Relaxed structures from a DFT study of these cases:
- an O vacancy with added Cl near the interface of SiO2 on Si3N4
- an O vacancy near the interface of SiO2 on Si3N4

They can include metastable forms and reference structures, such as a clean host or a free molecule. Learned potentials proposed many of the starting structures, and made any amorphous part.

A periodic cell (ClH11N81O74Si97, charge -1), relaxed in r2SCAN:
264
Lattice="11.3 0 0 0 11.3 0 0.0291 0.0511 25.4063" pbc="T T T"
O 6.292 10.155 0.133
Si 6.861 8.634 0.234
N 1.784 6.47 0.335
Si 3.2 9.739 0.302
O 10.495 10.594 0.309
O 9.005 5.891 0.356
N 10.708 7.868 0.415
Si 9.618 2.261 0.676
O 4.988 5.934 0.781
N 4.176 8.374 0.804
O 11.072 2.954 0.923
N 1.662 9.271 0.868
Si 1.141 2.021 1.05
Si 6.119 4.81 1.074
N 3.763 11.156 1.082
N 8.293 3.109 1.283
Si 3.469 3.836 1.321
Si 5.496 10.923 1.278
Si 10.002 6.62 1.403
N 6.255 1.051 1.611
O 2.546 2.544 1.66
N 5.08 3.523 1.718
N 9.247 0.873 1.809
N 6.62 7.975 1.819
Si 10.608 11.133 1.874
N 11.197 5.512 1.995
Si 1.519 6.137 1.96
Si 7.764 1.607 2.068
N 0.663 0.888 2.208
N 2.709 4.968 2.334
N 7.103 5.295 2.42
Si 5.02 8.422 2.367
Si 1.294 9.197 2.569
Si 5.507 2.168 2.723
Si 8.03 3.905 2.798
N 10.969 9.774 2.841
N 5.194 10.063 2.793
Si 7.386 6.937 2.949
N 9.143 7.12 2.889
H 10.255 9.059 2.942
Si 3.744 11.028 2.883
N 1.469 7.548 3.069
N 7.066 2.559 3.404
Si 10.971 4.625 3.453
H 3.614 6.89 3.461
N 2.37 10.19 3.503
N 4.295 1.276 3.629
N 0.868 3.432 3.734
N 9.482 3.855 3.732
N 4.396 7.488 3.677
Si 0.694 1.7 3.828
Si 2.374 4.25 3.852
H 9.712 1.88 4.1
N 10.449 1.28 4.436
Si 9.651 6.736 4.535
N 11.152 6.007 4.633
N 6.815 7.391 4.574
N 2.405 5.674 4.733
Si 1.335 6.928 4.727
N 1.946 1.145 4.894
N 3.424 3.531 4.992
Si 3.51 1.868 5.111
N 8.432 5.568 5.104
Si 1.879 10.717 5.097
H 7.395 2.479 5.205
Si 5.231 7.215 5.157
Si 9.02 4.033 5.459
N 0.313 10.408 5.664
Si 10.272 0.314 5.78
N 9.26 7.792 5.847
Si 7.778 6.857 5.921
N 8.049 2.726 5.956
Si 3.294 4.995 5.971
N 4.856 5.671 6.018
N 1.841 7.707 6.211
N 3.063 10.148 6.226
N 8.911 10.687 6.273
H 10.848 5.008 6.375
H 5.534 10.687 6.398
N 5.055 8.283 6.544
N 4.156 1.542 6.683
N 10.167 4.311 6.653
Si 3.345 8.53 6.799
Si 9.291 9.093 6.91
Si 4.268 11.138 6.967
N 10.74 0.866 7.3
N 2.267 5.177 7.381
Si 5.78 5.278 7.438
N 6.995 6.559 7.392
Si 0.348 10.645 7.377
Si 7.456 2.496 7.55
N 6.047 3.551 7.648
N 7.689 9.17 7.745
Si 1.813 6.803 7.753
Si 7.972 10.914 7.754
N 6.776 0.881 7.896
Si 6.322 8.145 7.855
N 10.763 9.292 7.961
Si 4.66 2.556 8.097
N 1.619 0.201 8.152
Si 10.253 3.8 8.25
N 0.585 3.161 8.268
N 3.155 7.701 8.324
Si 0.519 1.495 8.428
N 8.915 2.731 8.494
Si 1.945 4.074 8.653
N 4.203 10.845 8.687
N 3.256 3.099 8.893
N 4.888 5.555 8.852
N 0.581 6.962 8.957
Si 5.652 0.37 9.23
N 8.86 11.209 9.182
Si 0.245 8.62 9.332
N 5.608 8.155 9.447
Si 2.584 10.971 9.448
Si 4.287 7.031 9.455
Si 9.382 1.499 9.608
N 10.231 4.843 9.602
H 5.246 4.987 9.612
N 5.082 1.856 9.705
N 1.704 9.564 9.924
N 11.067 1.294 9.982
H 9.328 4.981 10.033
N 1.698 4.834 10.192
Si 0.231 5.756 10.239
N 6.468 10.656 10.275
Si 3.555 2.294 10.429
N 2.381 0.999 10.654
Si 8.038 11.211 10.688
H 8.899 7.036 10.81
Si 5.922 9.132 10.834
N 10.908 8.686 10.898
N 8.407 1.628 10.994
N 3.845 6.513 11.046
Si 0.633 0.88 11.399
Si 2.931 5.02 11.382
Si 1.149 9.24 11.524
N 3.697 3.47 11.72
Si 9.903 7.582 11.752
O 7.142 8.685 11.808
N 11.133 6.284 11.869
N 4.534 9.166 11.91
N 8.854 10.778 12.131
Si 3.757 7.665 12.337
N 0.796 10.7 12.315
Si 9.137 1.178 12.465
N 2.029 8.037 12.454
N 10.807 1.7 12.6
O 2.22 5.418 12.797
O 5.612 4.753 12.943
Si 1.132 6.619 12.949
Si 7.879 9.655 12.978
N 6.384 10.95 13.011
Si 4.63 3.466 13.24
N 9.303 8.272 13.159
Si 4.87 10.246 13.254
Cl 3.426 0.367 13.471
O 5.654 2.254 13.488
O 8.209 1.593 13.735
N 4.62 7.057 13.771
Si 6.667 1.067 13.91
Si 5.944 5.944 13.98
Si 0.3 10.571 13.969
Si 0.118 2.028 14.149
O 1.308 3.104 14.148
O 7.403 6.669 14.084
H 10.173 10.443 14.241
O 0.776 6.811 14.532
Si 8.46 7.863 14.543
O 3.714 3.618 14.624
O 0.769 0.641 14.677
O 1.105 9.405 14.717
N 7.651 9.371 14.718
N 4.912 9.572 14.853
Si 4.475 7.982 15.224
O 10.359 2.483 15.279
O 6.472 0.522 15.45
Si 2.328 3.243 15.41
O 6.003 5.136 15.403
Si 1.386 8.014 15.454
Si 6.371 10.177 15.585
O 2.961 7.815 15.731
O 9.331 7.637 15.888
O 2.436 1.817 16.231
O 5.506 7.42 16.378
O 1.6 4.317 16.466
Si 6.254 6.012 16.734
Si 10.316 2.041 16.832
O 10.472 5.62 16.882
O 0.802 8.109 16.959
O 8.794 1.647 17.128
O 0.073 0.884 17.219
Si 9.331 6.715 17.206
O 6.193 9.95 17.209
Si 1.686 0.828 17.331
O 7.791 6.161 17.257
Si 0.303 4.614 17.45
O 1.961 10.502 17.472
O 10.781 3.266 17.763
O 5.483 5.209 17.874
Si 1.22 9.187 18.109
O 4.671 2.817 18.365
Si 7.993 1.807 18.508
O 7.278 3.262 18.593
O 9.673 7.451 18.638
Si 5.859 10.774 18.558
O 4.405 0.173 18.7
O 6.868 0.703 18.652
O 2.253 1.52 18.7
O 11.099 9.659 18.747
Si 5.802 3.915 18.763
O 0.708 5.186 18.902
Si 3.819 1.635 19.088
O 2.106 8.371 19.23
Si 9.973 8.789 19.523
O 9.065 1.486 19.672
O 8.556 9.531 19.745
O 6.034 9.854 19.896
O 5.742 4.543 20.25
O 3.847 6.52 20.234
Si 0.765 4.978 20.503
Si 2.527 7.445 20.506
O 3.909 2.081 20.646
O 1.835 3.783 20.721
Si 7.366 9.828 20.817
O 1.342 6.425 21.005
O 10.58 8.698 21.046
Si 4.838 5.564 21.116
Si 8.978 0.974 21.201
O 10.66 4.541 21.259
Si 3.128 3.205 21.5
O 7.677 11.308 21.459
O 10.246 11.34 21.57
O 2.922 8.44 21.738
O 8.963 2.392 21.999
O 3.971 4.505 21.997
O 5.792 6.494 22.007
O 7.245 8.701 21.983
Si 10.831 9.93 22.103
O 1.114 10.233 22.326
Si 10.036 3.544 22.425
O 2.645 2.418 22.804
Si 6.804 7.402 22.87
O 11.271 2.671 22.978
Si 2.189 9.199 22.952
O 8.098 6.506 23.281
O 10.126 9.462 23.48
Si 1.393 2.918 23.665
O 9.312 4.324 23.658
O 1.441 4.6 23.738
O 1.27 8.144 23.782
O 3.663 6.547 23.994
O 3.204 9.841 24.056
Si 8.329 5.363 24.422
N 6.099 7.796 24.383
Si 2.527 5.499 24.566
H 9.52 1.831 24.71
O 1.482 1.864 24.897
O 6.911 4.774 25.005
Si 4.69 7.175 25.122
Si 9.954 9.272 25.07
O 3.349 4.24 25.177
O 8.432 8.894 25.336
Si 1.065 7.991 25.374

A periodic cell (ClH11N81O74Si97, net moment 1 μB), relaxed in r2SCAN:
264
Lattice="11.3 0 0 0 11.3 0 0.0291 0.0511 25.4063" pbc="T T T"
O 6.306 10.153 0.137
Si 6.874 8.633 0.237
N 1.8 6.477 0.336
Si 3.213 9.741 0.307
O 10.51 10.59 0.312
O 8.998 5.907 0.361
N 10.721 7.867 0.414
Si 9.63 2.253 0.679
O 4.995 5.935 0.784
N 4.189 8.375 0.806
O 11.084 2.945 0.931
N 1.675 9.271 0.875
Si 1.155 2.015 1.05
Si 6.125 4.809 1.075
N 3.777 11.154 1.091
N 8.301 3.099 1.28
Si 3.48 3.831 1.314
Si 5.51 10.918 1.282
Si 10.014 6.618 1.4
N 6.266 1.046 1.615
O 2.561 2.537 1.658
N 5.09 3.52 1.718
N 9.264 0.867 1.821
N 6.634 7.97 1.822
Si 10.623 11.124 1.877
N 11.209 5.504 1.988
Si 1.53 6.131 1.956
Si 7.776 1.599 2.071
N 0.679 0.88 2.212
N 2.719 4.961 2.332
N 7.114 5.287 2.422
Si 5.035 8.416 2.367
Si 1.307 9.188 2.573
Si 5.519 2.164 2.723
Si 8.041 3.897 2.792
N 10.983 9.768 2.85
N 5.209 10.055 2.799
Si 7.403 6.928 2.944
N 9.159 7.108 2.894
H 10.27 9.052 2.948
Si 3.76 11.019 2.886
N 1.481 7.538 3.072
N 7.078 2.554 3.408
Si 10.987 4.605 3.439
H 3.636 6.872 3.455
N 2.388 10.176 3.51
N 4.31 1.265 3.634
N 0.887 3.416 3.734
N 9.499 3.833 3.722
N 4.413 7.475 3.678
Si 0.713 1.686 3.83
Si 2.392 4.234 3.846
H 9.721 1.823 4.085
N 10.474 1.266 4.457
Si 9.669 6.708 4.53
N 11.171 5.981 4.632
N 6.836 7.368 4.578
N 2.427 5.658 4.734
Si 1.351 6.907 4.72
N 1.962 1.128 4.909
N 3.439 3.51 4.992
Si 3.529 1.848 5.112
N 8.453 5.535 5.11
Si 5.251 7.19 5.149
Si 1.899 10.7 5.099
H 7.411 2.448 5.208
Si 9.041 3.997 5.444
N 0.337 10.384 5.679
Si 10.296 0.289 5.789
N 9.279 7.761 5.848
Si 7.798 6.824 5.918
N 8.069 2.692 5.959
Si 3.318 4.971 5.962
N 4.881 5.643 6.014
N 1.856 7.682 6.213
N 3.08 10.125 6.238
N 8.932 10.663 6.283
H 10.882 4.952 6.353
H 5.557 10.656 6.428
N 5.07 8.252 6.548
N 10.197 4.259 6.635
N 4.178 1.516 6.693
Si 3.36 8.503 6.793
Si 9.307 9.062 6.901
Si 4.285 11.111 6.978
N 10.759 0.828 7.322
N 2.293 5.146 7.38
Si 5.804 5.245 7.428
N 7.016 6.528 7.393
Si 0.375 10.613 7.388
Si 7.481 2.463 7.552
N 6.072 3.517 7.657
Si 1.831 6.773 7.744
Si 6.34 8.111 7.843
N 7.709 9.138 7.751
Si 7.997 10.875 7.762
N 6.809 0.847 7.923
N 10.775 9.262 7.964
Si 4.683 2.525 8.103
N 1.648 0.173 8.173
Si 10.27 3.761 8.231
N 0.604 3.127 8.268
N 3.166 7.678 8.327
Si 0.55 1.464 8.427
N 8.943 2.685 8.506
Si 1.97 4.034 8.637
N 4.226 10.819 8.709
N 4.904 5.515 8.84
N 3.268 3.046 8.904
N 0.594 6.928 8.953
Si 5.678 0.348 9.242
N 8.9 11.153 9.199
Si 0.242 8.58 9.323
Si 4.301 6.991 9.435
N 5.628 8.113 9.444
Si 2.61 10.931 9.465
Si 9.427 1.45 9.608
N 10.235 4.821 9.577
H 5.275 4.959 9.603
N 5.109 1.833 9.729
N 1.687 9.535 9.921
N 11.113 1.255 9.997
H 9.366 4.834 10.089
N 1.713 4.795 10.172
Si 0.254 5.703 10.204
N 6.494 10.619 10.284
Si 3.575 2.259 10.443
N 2.432 0.937 10.725
Si 8.074 11.16 10.689
Si 5.884 9.108 10.812
H 8.813 6.963 10.937
N 10.892 8.639 10.907
N 8.464 1.561 11.006
N 3.861 6.468 11.027
Si 0.664 0.839 11.412
Si 2.928 4.997 11.361
Si 1.157 9.182 11.508
N 3.657 3.444 11.733
Si 9.945 7.465 11.73
N 11.164 6.202 11.84
O 7.059 8.707 11.891
N 4.473 9.15 11.857
N 8.728 10.731 12.243
Si 3.758 7.63 12.297
N 0.864 10.635 12.345
N 2.029 7.981 12.404
Si 9.105 1.153 12.522
N 10.815 1.618 12.63
O 2.24 5.402 12.791
O 5.594 4.708 12.936
Si 1.144 6.587 12.938
Si 7.445 9.892 12.984
N 6.133 11.049 12.995
Si 4.59 10.293 13.22
Si 4.524 3.508 13.27
N 9.525 8.062 13.267
H 10.066 8.894 13.466
O 5.397 2.203 13.597
O 8.06 1.639 13.693
N 4.647 7.058 13.733
Si 6.527 1.122 13.94
Si 5.966 5.933 13.919
O 7.43 6.661 13.87
Si 0.789 10.63 14.044
Si 0.204 2.041 14.121
O 1.2 3.291 14.23
O 1.221 0.8 14.491
O 0.809 6.901 14.513
Si 8.353 7.867 14.493
O 3.638 3.758 14.649
N 7.468 9.345 14.618
O 1.639 9.444 14.685
N 4.752 9.602 14.846
Cl 10.263 10.464 15.002
O 10.351 2.276 15.211
Si 4.49 7.949 15.204
O 6.124 5.162 15.35
O 6.406 0.503 15.45
Si 2.268 3.397 15.469
Si 1.535 8.016 15.464
Si 6.228 10.17 15.595
O 3.046 7.599 15.826
O 9.078 7.719 15.927
O 2.408 1.99 16.319
O 5.624 7.445 16.289
O 1.586 4.493 16.506
Si 6.289 6.006 16.717
Si 10.293 2.055 16.803
O 10.479 5.793 16.84
O 0.825 8.26 16.885
O 8.78 1.657 17.123
Si 9.271 6.79 17.229
O 6.087 9.95 17.21
O 0.099 0.978 17.263
O 7.786 6.111 17.343
Si 1.702 0.944 17.402
Si 0.246 4.733 17.436
O 1.977 10.611 17.482
O 10.691 3.384 17.6
O 5.431 5.194 17.782
Si 1.223 9.286 18.097
O 4.663 2.831 18.365
Si 7.974 1.823 18.504
O 6.865 0.697 18.607
O 7.252 3.275 18.576
O 9.648 7.538 18.633
Si 5.833 10.786 18.582
Si 5.782 3.947 18.737
O 11.091 9.731 18.72
O 4.392 0.202 18.761
O 2.26 1.581 18.786
O 0.601 5.212 18.925
Si 3.835 1.676 19.145
O 2.09 8.429 19.199
Si 9.976 8.868 19.524
O 9.042 1.515 19.673
O 8.562 9.606 19.757
O 6.038 9.863 19.907
O 5.729 4.629 20.195
O 3.836 6.587 20.209
Si 0.75 5.022 20.522
Si 2.513 7.505 20.488
O 3.954 2.153 20.683
O 1.849 3.847 20.712
Si 7.368 9.867 20.838
O 1.332 6.48 20.981
O 10.605 8.757 21.032
Si 4.833 5.636 21.089
Si 8.964 1.012 21.21
O 10.663 4.578 21.295
O 7.654 0.056 21.468
Si 3.136 3.273 21.512
O 10.23 0.076 21.583
O 2.903 8.499 21.719
O 8.96 2.431 21.998
O 3.982 4.577 21.986
O 5.796 6.559 21.973
O 7.272 8.736 21.998
Si 10.832 9.972 22.117
Si 10.04 3.566 22.446
O 1.11 10.281 22.358
O 2.652 2.469 22.802
Si 6.817 7.426 22.868
O 11.275 2.682 22.982
Si 2.187 9.233 22.959
O 8.097 6.504 23.271
O 10.123 9.472 23.479
Si 1.395 2.936 23.671
O 9.325 4.333 23.686
O 1.44 4.62 23.744
O 1.279 8.162 23.782
O 3.674 6.555 23.993
O 3.215 9.854 24.062
Si 8.328 5.374 24.427
N 6.112 7.799 24.385
Si 2.538 5.508 24.566
H 9.538 1.816 24.714
O 1.493 1.872 24.893
O 6.914 4.776 25.007
Si 4.702 7.176 25.123
Si 9.963 9.272 25.071
O 3.357 4.242 25.172
O 8.445 8.891 25.342
Si 1.078 7.996 25.374

A periodic cell (ClH11N81O74Si97, charge +1), relaxed in r2SCAN:
264
Lattice="11.3 0 0 0 11.3 0 0.0291 0.0511 25.4063" pbc="T T T"
O 6.303 10.157 0.135
Si 6.872 8.638 0.236
N 1.798 6.482 0.332
Si 3.211 9.747 0.305
O 10.508 10.595 0.315
O 8.995 5.909 0.362
N 10.72 7.872 0.413
Si 9.63 2.256 0.679
O 4.989 5.939 0.785
N 4.186 8.38 0.804
O 11.082 2.95 0.936
N 1.673 9.277 0.873
Si 1.152 2.019 1.053
Si 6.12 4.813 1.073
N 3.774 11.159 1.091
N 8.298 3.101 1.276
Si 3.478 3.835 1.313
Si 5.508 10.922 1.28
Si 10.014 6.622 1.395
N 6.264 1.049 1.617
O 2.558 2.543 1.664
N 5.087 3.524 1.719
N 9.264 0.873 1.827
N 6.631 7.975 1.821
Si 10.621 11.127 1.878
N 11.209 5.51 1.985
Si 1.53 6.136 1.951
Si 7.774 1.601 2.069
N 0.678 0.884 2.217
N 2.72 4.968 2.332
N 7.111 5.291 2.42
Si 5.031 8.422 2.362
Si 1.304 9.193 2.569
Si 5.518 2.169 2.722
Si 8.037 3.9 2.785
N 5.206 10.059 2.799
Si 7.401 6.932 2.937
N 9.157 7.111 2.892
H 10.269 9.053 2.939
N 10.981 9.772 2.854
Si 3.758 11.022 2.883
N 1.48 7.543 3.07
N 7.077 2.558 3.409
Si 10.986 4.608 3.431
H 3.637 6.871 3.445
N 2.386 10.18 3.511
N 4.307 1.269 3.635
N 0.886 3.422 3.736
N 9.498 3.838 3.714
N 4.407 7.479 3.675
Si 0.712 1.692 3.827
Si 2.39 4.239 3.843
H 9.713 1.807 4.063
N 10.473 1.278 4.461
Si 9.667 6.71 4.523
N 11.169 5.985 4.631
N 6.835 7.369 4.577
N 2.423 5.661 4.736
Si 1.347 6.91 4.713
N 1.957 1.133 4.914
N 3.436 3.514 4.995
Si 3.525 1.852 5.107
N 8.454 5.535 5.11
Si 5.248 7.191 5.139
Si 1.896 10.706 5.093
H 7.413 2.45 5.195
Si 9.042 3.995 5.432
N 0.335 10.389 5.681
Si 10.295 0.294 5.784
N 9.276 7.762 5.848
Si 7.797 6.823 5.911
N 8.068 2.692 5.952
Si 3.315 4.973 5.957
N 4.877 5.649 6.014
N 1.852 7.684 6.213
N 3.073 10.129 6.242
H 10.887 4.947 6.33
N 8.932 10.666 6.281
H 5.557 10.658 6.43
N 5.065 8.254 6.545
N 10.203 4.257 6.622
N 4.173 1.518 6.697
Si 3.355 8.506 6.786
Si 9.305 9.063 6.894
Si 4.282 11.113 6.972
N 10.752 0.831 7.325
N 2.294 5.151 7.385
Si 5.804 5.248 7.418
N 7.015 6.532 7.391
Si 0.374 10.618 7.385
Si 7.478 2.471 7.54
N 6.068 3.52 7.654
Si 1.829 6.776 7.737
Si 6.338 8.114 7.818
N 7.706 9.145 7.757
Si 7.996 10.881 7.75
N 6.809 0.852 7.923
N 10.772 9.269 7.966
Si 4.678 2.531 8.095
N 1.646 0.181 8.176
Si 10.265 3.772 8.217
N 0.598 3.134 8.27
N 3.163 7.681 8.328
Si 0.548 1.472 8.418
N 8.939 2.697 8.501
Si 1.965 4.038 8.634
N 4.229 10.819 8.712
N 4.907 5.513 8.838
N 3.263 3.05 8.907
N 0.595 6.932 8.958
Si 5.677 0.359 9.231
N 8.898 11.165 9.194
Si 0.242 8.583 9.315
Si 4.295 6.982 9.419
N 5.624 8.11 9.435
Si 2.611 10.935 9.457
Si 9.433 1.463 9.591
N 10.224 4.833 9.569
H 5.286 4.959 9.599
N 5.11 1.839 9.73
N 1.693 9.537 9.923
N 11.117 1.263 9.997
H 9.361 4.811 10.092
N 1.7 4.794 10.179
Si 0.242 5.707 10.198
N 6.494 10.636 10.294
Si 3.575 2.26 10.436
N 2.445 0.93 10.739
Si 8.078 11.187 10.677
Si 5.918 9.109 10.764
H 8.799 6.982 10.92
N 10.888 8.65 10.905
N 8.468 1.581 11
N 3.862 6.455 11.021
Si 0.672 0.848 11.406
Si 2.915 4.985 11.358
Si 1.149 9.191 11.501
N 3.644 3.438 11.739
Si 9.933 7.477 11.711
N 11.144 6.212 11.843
O 7.059 8.706 11.889
N 4.477 9.126 11.87
N 8.768 10.754 12.224
Si 3.721 7.579 12.299
N 0.877 10.641 12.348
N 2.021 7.983 12.4
Si 9.123 1.183 12.509
N 10.827 1.631 12.63
O 2.24 5.418 12.794
Si 1.125 6.59 12.935
O 5.596 4.677 12.953
Si 7.579 9.841 12.981
N 6.188 11.023 12.992
N 9.453 8.107 13.236
Si 4.907 10.005 13.234
Si 4.512 3.484 13.27
H 10.09 8.844 13.516
O 5.369 2.148 13.568
O 8.059 1.639 13.683
N 4.642 7.047 13.737
Si 6.539 1.121 13.942
Si 5.963 5.903 13.93
O 7.416 6.65 13.871
Si 0.785 10.637 14.044
Si 0.212 2.05 14.126
O 1.206 3.3 14.244
O 1.232 0.804 14.482
O 0.774 6.93 14.501
Si 8.347 7.834 14.512
N 7.467 9.328 14.633
O 3.647 3.735 14.656
O 1.651 9.455 14.681
N 4.75 9.583 14.849
Cl 10.267 10.455 15.004
O 10.352 2.265 15.21
Si 4.465 7.896 15.226
O 6.408 0.492 15.446
O 6.117 5.157 15.367
Si 2.273 3.393 15.488
Si 1.506 8.031 15.466
Si 6.26 10.171 15.637
O 3.018 7.592 15.827
O 9.107 7.694 15.916
O 2.403 1.982 16.327
O 5.617 7.44 16.291
O 1.606 4.502 16.515
Si 6.292 5.997 16.738
Si 10.297 2.052 16.807
O 10.488 5.778 16.846
O 0.805 8.276 16.883
O 8.776 1.677 17.118
Si 9.289 6.78 17.242
O 6.058 9.94 17.225
O 0.093 0.96 17.255
O 7.791 6.122 17.339
Si 1.695 0.937 17.418
Si 0.264 4.73 17.453
O 1.979 10.605 17.487
O 10.722 3.373 17.601
O 5.426 5.199 17.797
Si 1.217 9.287 18.112
O 4.647 2.836 18.366
Si 7.97 1.826 18.505
O 6.867 0.689 18.572
O 7.238 3.273 18.576
O 9.656 7.541 18.632
Si 5.822 10.794 18.609
O 11.085 9.736 18.726
O 4.385 0.21 18.769
O 2.247 1.58 18.797
Si 5.769 3.944 18.755
O 0.606 5.216 18.936
Si 3.823 1.684 19.159
O 2.086 8.418 19.194
Si 9.974 8.871 19.537
O 9.035 1.511 19.668
O 8.552 9.598 19.755
O 6.034 9.868 19.92
O 5.722 4.626 20.207
O 3.833 6.585 20.213
Si 0.752 5.024 20.537
Si 2.512 7.505 20.497
O 3.955 2.16 20.691
O 1.854 3.85 20.716
Si 7.37 9.866 20.85
O 1.329 6.485 20.991
O 10.604 8.76 21.037
Si 4.829 5.639 21.103
Si 8.965 1.016 21.212
O 10.662 4.58 21.299
O 7.653 0.06 21.463
Si 3.135 3.278 21.527
O 10.229 0.077 21.574
O 2.903 8.509 21.715
O 8.959 2.437 21.991
O 3.98 4.581 22
O 5.797 6.567 21.971
O 7.277 8.737 22.006
Si 10.834 9.979 22.122
O 1.111 10.289 22.354
Si 10.039 3.568 22.452
O 2.649 2.466 22.809
Si 6.818 7.425 22.874
O 11.273 2.68 22.982
Si 2.188 9.241 22.959
O 8.097 6.503 23.271
O 10.121 9.482 23.48
Si 1.391 2.936 23.677
O 9.322 4.331 23.691
O 1.437 4.62 23.74
O 1.278 8.169 23.778
O 3.672 6.558 23.99
O 3.215 9.862 24.061
Si 8.325 5.373 24.429
N 6.11 7.801 24.387
Si 2.536 5.51 24.563
H 9.541 1.814 24.716
O 1.489 1.872 24.898
O 6.91 4.78 25.007
Si 4.698 7.179 25.122
Si 9.961 9.278 25.073
O 3.352 4.244 25.171
O 8.443 8.894 25.342
Si 1.076 8.001 25.37
